Calculated properties

- Zr3GeO8 (I-42m, No. 121), Te replacing Zr (8-fold site), 1 in 6: HSE06 theoretical widest gap near the Fermi level 4.362 eV, theoretical gap between filled and empty levels 4.362 eV
- Y3Al2 (P4/mbm), neutral Y vacancy (6-fold site), 30-atom cell: r2SCAN+D3(BJ)-ATM density of states within about 0.4 eV of the Fermi level 1.018 states/eV per atom
- La2CoNiN (P4/mmm, No. 123): r2SCAN lattice constant a 5.187 Å, lattice constant c 3.528 Å
- Li2Ba2SbBi (11-20) surface (P-6m2, No. 187), 4.9 Å film: r2SCAN+D4 (remark: doubtful: it includes the strain energy of another functional's geometry) surface energy 0.60 J/m²
- Sc2HfRu3 (P-3m1, No. 164), Pd replacing Ru (next to 1 Hf and 7 Sc), 1 in 18: r2SCAN+rVV10 substitution energy -1.10 eV
- Sr2PtI (001) surface (P21/m, No. 11), 9.0 Å film: PBEsol surface energy 0.20 J/m²
- Ba3Sr2Sb3 (P63/mcm, No. 193), neutral Sb vacancy, 32-atom cell, from the pure elements: HSE06 (remark: doubtful: it includes the strain energy of another functional's geometry) defect formation energy 3.57 eV
- CaVB4 (P6/mmm, No. 191), Mn replacing vanadium, 1 in 4: mBEEF (remark: doubtful: the average over energy may be far from the value at the Fermi level itself, and can even change the other way) density of states within about 0.4 eV of the Fermi level 0.358 states/eV per atom
- ordered Cd0.8Hg0.2S (010) surface (Imm2, No. 44), 10.3 Å film: HSE06 electron affinity 4.25 eV
- zinc blende ZnPo (110) surface, 20.0 Å film: mBEEF ionization potential 4.94 eV
- rhombohedral BiFeO3 (R3c, No. 161), Cr replacing Bi, 1 in 8: HSE06 substitution energy -1.48 eV
- Au3Sb2 (R-3m), (11-20) surface, 5.9 Å film: HSE06 (remark: doubtful: it includes the strain energy of another functional's geometry) surface energy 0.59 J/m²
- Mo2Sb3 (100) surface (C2/m, No. 12), 5.9 Å film: HSE06 work function 5.08 eV
- Ge5S2Se2Te (Cm), (010) surface, 5.9 Å film: SG4 theoretical smallest direct gap 0.829 eV
- CsVS3 (P-1, No. 2), Ba replacing Cs, 25% Ba: r2SCAN-L density of states within about 0.4 eV of the Fermi level 0.300 states/eV per atom, spin polarisation near the Fermi level 5.61 %, net spin moment of the cell 2.999 μB, largest spin moment on one atom 0.949 μB
- Tl3In2I5 (C2/m, No. 12): r2SCAN lattice constant a 16.48 Å, lattice constant b 4.969 Å, lattice constant c 12.15 Å
- Mo3S3SeTe2 (Cm, No. 8): HSE06+D3(BJ) theoretical widest gap near the Fermi level 1.163 eV, theoretical gap between filled and empty levels 1.163 eV
- zinc blende ZnS (F-43m, No. 216), Co replacing Zn, 1 in 27: B1WC (remark: doubtful: the step to a band edge, which was taken from another method's bands, may not hold here) theoretical widest gap near the Fermi level 2.951 eV, theoretical gap between filled and empty levels 2.951 eV [measured: undoped ZnS (sphalerite, F-43m): band gap 3.6 eV]
- MnAl (Pm-3m), Bi substituting for Mn, 1 in 16: PBEsol+DMFT largest lasting moment of a d shell in the paramagnet 2.872 μB, largest instantaneous moment of a d shell 3.166 μB
- HfPtSe2Te2 (Cm, No. 8): r2SCAN+D3(BJ) mean spacing of the layers 6.306 Å
- Mg5Zn4Al4 (P-1, No. 2), neutral Mg vacancy (4-fold site), 26-atom cell, from the pure elements: PET-MAD-S 1.6 (machine-learned potential) defect formation energy 1.22 eV
- Zr3Fe2Ir (P4/mmm, No. 123), Cu replacing Ir, 1 in 4: PBEsol density of states within about 0.4 eV of the Fermi level 0.702 states/eV per atom, spin polarisation near the Fermi level 22.38 %, net spin moment of the cell 2.744 μB, largest spin moment on one atom 0.735 μB
- Li5HF4 (R-3m, No. 166), O replacing F (site 1 of 2), 1 in 16: HSE06 theoretical widest gap near the Fermi level 5.181 eV, theoretical gap between filled and empty levels 0.990 eV, net spin moment of the cell 1 μB, largest spin moment on one atom 0.731 μB
- WMo10 (C2/m): r2SCAN volume 15.7 Å³ per atom